With r²SCAN, we obtain for a pair of boron and nitrogen interstitials in aluminum (Al) (Fm-3m) (supercell: 108 sites, separation: 4.38 Å, shared host neighbors: none, Al neighbors: 6 for B, 4 for N) a change in relaxation volume upon pair formation of 0.3 Å³, a largest displacement among the host lattice atoms of 0.16 Å, a partial charge on boron from Bader analysis of -3.61 e, a minimum B-Al distance of 2.12 Å, a partial charge on nitrogen from Bader analysis of -2.46 e and a minimum N-Al distance of 1.85 Å.
With rev-vdW-DF2//r²SCAN+rVV10, we obtain for the etch step (*O)2Si(OH)2 + SF4(g) → (*O)2SiF(OH) + SF3(OH)(g) (SF4 replacing OH) on α-quartz SiO2(0001) with 9.7 geminal silanols per nm² (1.44 nm² cell) (remark: r2SCAN+rVV10 missed its lab check on barriers) an intrinsic barrier from the adsorbed state of 0.92 eV, an energy of the TS referenced to the separated reactants of 0.68 eV, a backward barrier from the adsorbed product state of 0.84 eV and an overall barrier including desorption (largest rise from any state to a later one) of 0.92 eV.
Calculations on a Zn atom (bonded to 3 O and 1 H; to 4 O without the defect; 1.71 Å from the defect) at an O vacancy holding two H (charge 0; as two H on metals; the missing O was bonded to 1 In, 1 Ga and 2 Zn; nearest metals Ga at 1.9 Å, Zn at 2.2 Å, In at 2.4 Å, Zn at 2.5 Å and Ga at 3.5 Å) in a-InGaZnO4 cooled at a rate of 3 × 10¹² K/s with r²SCAN (remark: not checked against measurements; a learned potential made the glass; with the core hole its sign may differ) yield a Zn 1s BE shift (initial state only) vs. mean Zn BE of the defect-free film of 0.41 eV and a Zn 1s binding energy shift without final-state effects, relative to the same atom in the absence of the defect of 0.43 eV.
Calculations on a single Rh adatom at an A step (with a square microfacet), with Ni in every second site of its edge, of Rh(111) with PBEsol (remark: the same calculation in r2SCAN+rVV10 missed its lab check on barriers; the added element's arrangement is assumed) yield a hopping activation energy on the upper side of the step, on the terrace of 0.183 eV, a ledge diffusion barrier, hopping at the foot of the step of 0.894 eV, a step-descent barrier by hopping, from the upper step edge of 0.718 eV, an excess energy of the hop-down transition state over the terrace-hop transition state of 0.574 eV, an energy barrier for an adatom at the upper step edge to descend by exchange with a step-edge atom of 0.238 eV and a saddle-point energy for step descent by exchange relative to the terrace-diffusion saddle point of 0.093 eV.
Calculations on the reaction SiH3CH3(g) → SiH2CH3* + H* (dissociative adsorption) at the two atoms of one dimer (bare Si and bare Si) on clean Ge(001)-2×1 terminated by a monolayer of Si (surface supercell of 2.56 nm²) with RPBE//r²SCAN+rVV10 (remark: not checked against measurements) yield a ΔE_ads before reaction (negative if bound) of 0.09 eV and a reaction energy relative to the separated reactants of -1.62 eV.
Calculations on a Ga atom (bonded to 4 O at 1.78 to 1.88 Å) in Ga2O3 with an amorphous structure (pristine structure from quench run 2) with LAK on r²SCAN geometries (remark: such values missed their lab check; a learned potential made the glass) yield a ⁷¹Ga quadrupole coupling C_Q (eQV_zz/h) of 22.4 MHz.
Calculations on AlN(10-10), with one NH2 on each top Al and one H on each top N, after replacing 6.5 NH2 per nm² by F (cell area 0.93 nm²) with r²SCAN+rVV10 yield an E_vac(modified) − E_vac(unmodified), each relative to the potential deep in the slab of 2.49 eV.
Calculations on Cl on C's site next to N on C's site in 4H-SiC (P63mc) (4H polytype, charge 0, on the C site with 4 Si at 1.88 to 1.90 Å) with r²SCAN yield a QTAIM charge of a single Si atom 1.8 Å away from the defect centre of 2.00 e, a 2-atom average QTAIM charge for the lower-valued of 2 kinds of Si site 2.5 Å from the defect centre of 2.73 e, a Si Bader charge averaged over 2 atoms of the type with the higher signed value among 2 types 2.5 Å from the defect center of 2.82 e, a QTAIM charge of a single C atom 2.6 Å away from the defect centre of -2.75 e, a QTAIM charge of a single C atom 2.7 Å away from the defect centre of -2.74 e and a QTAIM charge of a single C atom 3.2 Å away from the defect centre of -2.73 e.
With r²SCAN+rVV10, we obtain for one Sr adatom on Stone-Wales-defective free-standing graphene (at its landing site) (remark: this method missed its lab check) a magnitude of z relative to the sheet midplane of 2.06 Å.
With r²SCAN+rVV10, we obtain for orthorhombic Pbcn HfO2 (coherent with the (111) plane of the polar phase at +2% biaxial strain, in its own most stable orientation) (remark: not checked against measurements) a pseudocubic short-axis length of 4.996 Å, a length of the middle pseudocubic axis of 5.179 Å and a largest pseudocubic lattice parameter of 5.539 Å.
With r²SCAN, we obtain for a regular O atom near the interface of amorphous Al2O3 on β-Ga2O3(-201) (1.0 Å into the amorphous Al2O3 from interface 2, total charge +1, reaction: O-H → H on another O, sought towards the channel's middle) (remark: one path at one site in one model; only H's modes are counted; not checked against measurements) a ZPE(TS) − ZPE(initial state), H isotope of -0.148 eV, a change in forward barrier height due to zero-point energy, deuterated of -0.105 eV, a ZPE(transition state) − ZPE(final state) for hydrogen of -0.135 eV, a zero-point energy correction to the reverse barrier for deuterium of -0.096 eV, a zero-point energy contribution to ΔE of reaction, with hydrogen of -0.012 eV and a ΔE_ZPE (reaction, D) of -0.009 eV.
With r²SCAN, we obtain for an O atom (bonded to 1 In and 2 Ga; 3.03 Å from the defect) at an O vacancy holding one H (charge -1; as H on metal; the missing O was bonded to 2 Ga and 1 Zn; nearest metals Ga at 1.6 Å, Zn at 2.0 Å, In at 3.0 Å, Zn at 3.2 Å and Zn at 3.4 Å) in amorphous In-Ga-Zn oxide (In:Ga:Zn = 1:1:2) (remark: such values missed their lab check; a learned potential made the glass; it may ionize in a larger cell; metals trap two of the electrons, and in HSE06 such forms are almost never as stable as charge +1; includes a lasting rearrangement of the glass) a ¹⁷O quadrupole coupling constant (C_Q) of 5.82 MHz and a quadrupole asymmetry parameter η of 0.46.
Calculations on a Zn atom (with a share of the trapped electrons; neighbours O at 1.82, 1.87 and 1.90 Å; nearest metal Zn at 2.89 Å; 3.33 Å from the defect) at an O vacancy (charge 0; the missing O was bonded to 3 In and 1 Zn; nearest metals Zn at 1.8 Å, In at 2.0 Å, In at 2.5 Å, In at 2.7 Å and Zn at 2.8 Å) in indium zinc oxide (amorphous, 1 In per 1 Zn) with r²SCAN (remark: a learned potential made the glass) yield a s-electron gain inside the atomic sphere vs. the same atom with no defect of 0.05.
Calculations on the reaction N-H* + Ti(NMe2)4 → N-Ti(NMe2)3* + HNMe2 (Ti(NMe2)4 = tetrakis(dimethylamido)titanium) at a full inhibitor layer of acetic acid (bound by AcOH + NH2* → C2H3O2* + NH3; 4.3 per nm²), less one molecule per cell, on amorphous Si3N4 surface with 4.3 NH2 nm⁻² and 4.3 NH nm⁻² (supercell area of 1.16 nm²) with optB88-vdW//r²SCAN+rVV10 (remark: not checked against measurements; from a constrained structure, not a true saddle; its edge-sharing tetrahedra may be unusually reactive; one patch of a glass that a learned potential made; the slab has a lower form) yield a transition-state energy referenced to the reactants at infinite separation of -0.14 eV, a transition-state energy relative to the adsorbed state of 0.94 eV and a TS energy on the inhibited surface relative to that on the uninhibited surface, each at its best site of 0.45 eV.
With detailed balance with unit sticking on r²SCAN+rVV10//rev-vdW-DF2, we obtain for HF surface species on a Mo5Si3(110) slab with silicon termination (remark: the same calculation in rev-vdW-DF2 missed its lab check on binding energies) a desorption rate constant at 200 °C, log10(k/s⁻¹) of 11.7, a desorption rate constant at 300 °C, log10(k/s⁻¹) of 12.0 and a desorption rate constant at 400 °C, log10(k/s⁻¹) of 12.2.
With optB88-vdW//rev-vdW-DF2, we obtain for the dissociation step *CH2C → *CH2 + *C on the (111) facet of Pt (remark: the same calculation in rev-vdW-DF2 missed its lab check) an energy barrier for the surface reaction from the adsorbed initial state of 2.09 eV.
With r²SCAN-D4//ωB97X-D3(BJ), we obtain for S atom elimination from MoS3 upon gas-phase electron capture to leave the MoS2⁻ anion (remark: not checked against measurements) a thermochemical threshold at 0 K of 1.83 eV.
Calculations on a Cl atom (bonded to Al, and to Ir of the surface) of intact adsorbed AlMe2Cl on clean Ir(111) (at a coverage of 0.98/nm²) with RPBE ΔSCF on r²SCAN+rVV10 geometries (remark: its lab check passed, but had no case like this; partly dissociated, with a bond stretched by over 18%) yield a Cl 2p3/2 core-electron binding energy (CEBE) from EF on a scale anchored to one measured line of 198.52 eV.
Calculations on ZnEt2 adsorbed on bare Mo(110) (coverage 0.89 per nm², reacted: split into ZnC2H5 (on Mo) and C2H5 (on Mo), 1 Zn-C bond opened) with rev-vdW-DF2 (remark: the same calculation in r2SCAN+rVV10 missed its lab check; other products may be lower) yield a reaction energy for chemisorption from the gas, with reaction at the surface (negative = exothermic) of -2.57 eV.
Calculations on the reaction SiH4(g) + H* → SiH3* + H2(g) (exchange with a surface group; the molecule's Si atom gives one of its own H atoms to the leaving group, and takes the surface's) at a surface Si atom on hydrogen-terminated Si(001)-2×1 surface, in-plane strain −1.5% (positive = tensile) (surface supercell of 2.29 nm²) with r²SCAN+rVV10 yield a product-state bond length of the newly formed Si–Si bond of 2.34 Å and a Si-H bond length of the newly formed bond in the product of 1.49 Å.
Calculations on Mg2Ir5GeB2 (P4/mbm) (r2SCAN structure) with HSE06 yield a product of bulk resistivity and electron mean free path for current along a, with constant mean free path of 39.4 ×10⁻¹⁶ Ω m², a (ρ₀λ)_c, constant mean free path of 16.8 ×10⁻¹⁶ Ω m² and a resistivity × mean free path (constant MFP, based on direction-averaged conductivity) of 27.2 ×10⁻¹⁶ Ω m².
Calculations on the reaction Al(CH3)2ClF* → Al(CH3)2F* + Cl* on Al-terminated Al3Ti(110) with optB88-vdW//rev-vdW-DF2 (remark: the same calculation in rev-vdW-DF2 missed its lab check) yield an energy barrier for the surface reaction from the adsorbed initial state of 0.51 eV.
With harmonic transition-state theory on r²SCAN+rVV10//rev-vdW-DF2, we obtain for CHNC(CH3)NC(ads) → CNC(CH3)NC(ads) + H(ads) on the Ru(10-15) surface (remark: the same calculation in rev-vdW-DF2 missed its lab check on barriers) a log10(k1/s⁻¹), forward step, T = 200 °C of 9.7, a log10(k1/s⁻¹), forward step, T = 300 °C of 10.5, a log10(k1/s⁻¹), forward step, T = 400 °C of 11.1 and a 300 °C reverse rate constant per site at unit coverages, log10(k/s⁻¹) of 4.3.
Calculations on the gas-phase protolysis Cu(Me-amd) + HCOOH → Cu(HCOO) + HMe-amd (HMe-amd: N,N'-dimethylacetamidine, Me-amd: N,N'-dimethylacetamidinate) with collision theory for hard spheres 5 Å across (remark: not checked against measurements; no saddle was found, and the real rate may be far lower; the pair may be trapped as a complex) yield a log10 of an upper bound on the high-pressure-limit rate coefficient in cm³ molecule⁻¹ s⁻¹ at 100 °C of -9.4, a log10 of an upper bound on the high-pressure-limit rate coefficient in cm³ molecule⁻¹ s⁻¹ at 200 °C of -9.4, a log10 of an upper bound on the high-pressure-limit rate coefficient in cm³ molecule⁻¹ s⁻¹ at 300 °C of -9.3 and a log10 of an upper bound on the high-pressure-limit rate coefficient in cm³ molecule⁻¹ s⁻¹ at 400 °C of -9.3.
With rev-vdW-DF2 on r²SCAN+rVV10 geometries, we obtain for one triplet O2 molecule in BPSG oxide with atomic ratios B/Si = 3/14 and P/Si = 2/14 (simulation cell Si28B6P4O75) (at one cell's bottleneck, in a ring of 9 Si, 2 B and 11 O atoms, centred 2.05 Å from the nearest atom of the undisturbed glass, closest contact O to B 2.48 Å) (remark: not checked against measurements; the glass is a bond-switching model; the search can miss sites where the gas takes an electron or reacts) an activation energy for permeation, from the gas phase to the top of the easiest path through the glass of 0.94 eV and a diffusion barrier (highest point on the lowest-barrier path through the glass, relative to the lowest-energy site) of 1.16 eV.
With LC-ωPBE-D3(BJ)/SMD//B3LYP-D4, we obtain for the aqueous oxidation of the Ge-H bond of Ge(SiH3)(OH)2-H (a cluster model of SiGe) by HO2⁻ (3 further explicit waters, etchant at 1 mol/L, one-step oxidation) (remark: this method missed its lab check; ωB97M-V's barriers for Ge and SiGe are far above those from measured etch rates) a Gibbs free energy barrier at 25 °C (largest rise from the reactants or any preceding minimum) of 126.6 kJ/mol and a log₁₀(k_TST/s⁻¹) per bond (25 °C, [etchant] = 1 M) of -9.4.
With r²SCAN+rVV10, we obtain for an unsupported 6-cation-layer ZrO2 (110) slab cleaved from the tetragonal P42/nmc phase (indexing cell 3.6 × 3.6 × 5.2 Å, biaxial strain: -1.5%, adsorbates: none) (remark: the same calculation in HSE06 missed its lab check; it may have no barrier to the lower form; only metastable; the k-mesh can miss a band edge) a bulk-referenced ionization potential (average of the two surfaces) of 8.18 eV.
Calculations on HfO2 + 3.12 at.% Ce (cation basis), orthorhombic Pbca, antipolar (relaxed lattice parameters and positions (zero stress), one Hf31CeO64 SQS, no configurational averaging) with HSE06 on r²SCAN+rVV10 geometries (remark: not checked against measurements) yield an offset of the highest occupied level from that of the polar Pca2_1 phase, aligned at the anions of -0.12 eV and a conduction-band offset relative to the polar Pca21 phase (anion-aligned) of -0.01 eV.
With r²SCAN+rVV10, we obtain for zinc-blende-type AlN alloyed with B and Lu at cation fractions of 8.33% and 8.33%, respectively (relaxed lattice parameters and positions (zero stress), one Al40B4Lu4N48 SQS, no configurational averaging) (remark: not checked against measurements) a ΔE relative to wurtzite of 48.5 meV per formula unit.
With HSE06 on r²SCAN+rVV10 geometries, we obtain for a free-standing (001) film of 6 cation layers cut from monoclinic (P21/c) Hf0.5Zr0.5O2 (Hf and Zr in alternate planes, with 4 H2O taken up on each face per 27 Å² cell) (remark: not checked against measurements; some molecules are loosely bound and turn easily; sensitive to the arrangement of H) a magnitude of the vacuum potential step across the slab of 1.46 eV and a ΔIP vs. bare film (bulk VBM reference, mean of both surfaces) of -1.61 eV.
Calculations on an interstitial N atom in purple plague (AuAl2) (Fm-3m) (in 1 bar NH3 + 1 bar H2, provided no compound precipitates) with r²SCAN+rVV10 on rescaled r²SCAN geometries (remark: not checked against measurements) yield a log₁₀ solubility of N (N/host atomic ratio) at 100 °C of -24.2, a log₁₀ solubility of N (N/host atomic ratio) at 400 °C of -12.4 and a log₁₀ solubility of N (N/host atomic ratio) at 800 °C of -6.7.
Calculations on an O atom (bonded to 4 Zn at 1.92 to 2.09 Å) in amorphous In-Zn oxide (In:Zn = 1:5) (defect-free, quenched sample 1) with HSE06 on r²SCAN geometries (remark: such values missed their lab check; a learned potential made the glass; the sign means little, as η is near 1) yield a ¹⁷O quadrupole coupling constant (C_Q) of 1.61 MHz.